{"compound": "ThAuSi", "space_group": "I41md", "method": "DFT (r2SCAN)", "computed band-gap energy [eV]": 0.0}
{"compound": "F6 Pb2 Sn1", "space_group": "Aem2", "method": "DD-RSH-CAM with spin-orbit coupling", "computed band-gap energy [eV]": 5.3}
{"compound": "Bi1 Pt2 Te3", "space_group": "P3m1", "method": "DFT (r2SCAN)", "computed band-gap energy [eV]": 0.0}
{"compound": "B2 Ge1 O6 Ra1", "space_group": "R-3", "method": "hybrid DFT (HSE06)", "computed band-gap energy [eV]": 5.9}
{"compound": "YNiSi2", "space_group": "Cmcm", "method": "DFT (r2SCAN)", "computed band-gap energy [eV]": 0.0}
{"compound": "I2 Se1 Sn2", "space_group": "P-3m1", "method": "hybrid DFT (HSE06)", "computed band-gap energy [eV]": 1.1}
{"compound": "H1 K1 O1", "space_group": "Cmc21", "method": "hybrid DFT (HSE06)", "computed band-gap energy [eV]": 5.6}
{"compound": "Ba2 F5 Nb1 O2", "space_group": "Cc", "method": "GW (G0W0@r²SCAN)", "computed band-gap energy [eV]": 6.4}
{"compound": "Br3 Cl1 F2 Rb2", "space_group": "P4/nmm", "method": "hybrid DFT (HSE06)", "computed band-gap energy [eV]": 3.3}
{"compound": "Ruddlesden–Popper Ba3Zr2O7", "method": "hybrid DFT (HSE06)", "computed band-gap energy [eV]": 4.7}
{"compound": "Br3 Rb1", "space_group": "P21", "method": "G0W0 with spin-orbit coupling", "computed band-gap energy [eV]": 4.4}
{"compound": "K2 Ni3 S4", "space_group": "Fddd", "method": "hybrid DFT (HSE06)", "computed band-gap energy [eV]": 2.2}